Calculated properties

Crystal; Space group; Case; Theory; Remark; Calculated VBM–CBM gap [eV]; expt.
Ni4ZnAl3; P4/mmm; (1 1 0) facet, 4.0 Å thick film; HSE12; -; 0.0; -
LaOH; F-43m; (1 1 0) facet, 6.0 Å thick film; DFT-LDA; -; 2.6; -
HgZn2S2Te; Imm2; -; HISS+SOC; -; 1.3; -
MgLaAgSi2; I-4m2; (1 0 0) facet, 6.4 Å thick film; DFT (r2SCAN); -; 0.0; -
Ba2Zn; I4/mmm; (1 1 0) facet, 11.5 Å thick film; DFT (PBEsol); -; 0.0; -
CsC8; P6/mmm; (10-10) facet, 8.6 Å thick film; DFT (PBEsol); -; 0.0; bulk CsC8 (phase not stated): band gap = 0 eV (a metal, no gap)
Pt6Ag5; C2/m; (100) surface, 7.4 Å film; hybrid DFT (HSE06); -; 0.0; -
BaLaTe2; R-3m; (11-20) surface, 4.6 Å film; DFT (r2SCAN); -; 0.0; -
Ca2CdSb2; Cmc21; (010) surface, 8.6 Å film; DFT (PBEsol); -; 0.3; -
NaLiMn2Cl6; R3; -; PBEsol+DMFT; -; 5.6; -
Sc4Ir2Rh; R-3m; -; v2-sregTM; -; 0.0; -
Na3LiC4N4; Pm; -; DD-r²SCANH; -; 11.1; -
Fr2RbSb; P63/mmc; (0001) surface, 18.0 Å film; hybrid DFT (HSE06); -; 0.4; -
CuTa2O6; P-1; (0 0 1) facet, 5.9 Å thick film; DFT (PBEsol); not the ground state; 1.0; bulk CuTa2O6 (phase not stated): band gap = 2.4 eV (approximate)
SnSi3Ge4C8; Fmm2; -; DFT (r2SCAN); -; 1.9; -
Pd5Ni2; I4/mmm; -; HLE17; -; 0.0; -
Hf2Zn; I4/mmm; -; r²SCAN+SOC; -; 0.0; -
RuPd2O6; P-31m; -; DFT-LDA; -; 0.0; -
MgIrCoAl; F-43m; -; r²SCAN+SOC; -; 0.0; -
Rb2TeO2F4; C2/m; (1 1 0) facet, 15.6 Å thick film; hybrid DFT (HSE06); -; 5.2; -
Pb2CdS2Se; P1; (0 1 0) facet, 4.2 Å thick film; HISS; -; 2.6; -
Ti4AlC2S; P-6m2; -; HISS; -; 0.0; -
Pd3Tl2SeS; R3m; -; r²SCAN+SOC; -; 0.0; -
In3Ga2PSb4; R3m; (11-20) facet, 6.6 Å thick film; hybrid DFT (HSE06); -; 0.8; -